- Be4 Cd1 Te5 in P3m1: DFT (PBEsol) computed bandgap energy 0.91 eV
- Ag1 Co2 Sn4 in R3̄m: MS1 computed bandgap energy 0.00 eV
- Al1 Bi1 Hf1 Pt2 Zr1 in I4̄, -1% strain applied along the [001] axis: DFT (PBEsol) computed bandgap energy 0.88 eV
- ordered Ga₀.₃₇₅Al₀.₆₂₅P₀.₈₇₅As₀.₁₂₅ in R3m, -1.5% isotropic strain within the (0001) plane: HSE06 hybrid DFT computed bandgap energy 1.98 eV
- Ag2Cd3Sn in C2/m: DFT (PBEsol) computed bandgap energy 0.00 eV
- hexagonal-diamond Ge in P6₃/mmc, [0001]–[11̄00] shear strain: +4.5%: AM05 computed bandgap energy 0.00 eV
- Br1 F6 Li1 in R3̄m: RS-DDH computed bandgap energy 6.82 eV
- Ga4In3N7 in R3m: DFT (PBEsol) computed bandgap energy 0.18 eV
- C₆H₆Cl₆FeO₉Ru₂ in P1̄, pressurized to 1.5 GPa: DD-RSH-CAM computed bandgap energy 5.66 eV
- Nd1 Pd2 Sn2 in I4/mmm, -3% strain applied along the [100] axis: r2SCAN meta-GGA computed bandgap energy 0.00 eV
- Ag2 Fe1 Sc6 in Amm2, +1.6% isotropic strain within the (010) plane: DFT-LDA computed bandgap energy 0.00 eV
- 1T-SnSe₂, under biaxial strain of +1.5% in the (101̄0) plane, other dimensions fixed: HSE06+D3 computed bandgap energy 1.39 eV [measured: unstrained SnSe2 (P-3m1): band gap = 1.02 eV]